DFT results

[r²SCAN] Si substituting for Co at the Σ9 (221)[1-10] symmetric tilt grain boundary in fluorite CoSi2, most favourable site, one antisite defect per 1.27 nm²: shortest Si-Co distance from the antisite atom = 2.35 Å, shortest Si-Si distance from the antisite atom = 2.36 Å, Bader charge of the Si antisite atom = -0.22 e, Voronoi volume of the Si antisite atom = 13.8 Å³